{"compound": "intermetallic La₂Ni₆Zn₉Al₂", "space_group": "#166", "method": "r²SCAN", "crystal density [g/cc]": 7.42, "cohesive energy [eV/atom]": 3.22, "N(EF) [per eV per atom]": 0.658}
{"compound": "thallium copper nickel chloride Tl₂CuNiCl₆", "space_group": "#123", "method": "r2SCAN+U", "crystal density [g/cc]": 5.47, "N(EF) [per eV per atom]": 0.172}